According to HSE06, Sn-site W in rutile SnO2 (charge +1, spin 1/2, about D2h symmetry, nucleus: Sn with 6 O at 2.05 to 2.10 Å, 3.22 Å from the atom with the most spin, mean of 2 alike) (remark: sensitive to the k-mesh; the isotropic part lacks core polarization) has a smallest-magnitude ¹¹⁹Sn A-tensor principal component of -1216 MHz, an intermediate-magnitude principal value of the ¹¹⁹Sn hyperfine tensor of -1223 MHz and a largest-magnitude ¹¹⁹Sn A-tensor principal component of -1271 MHz.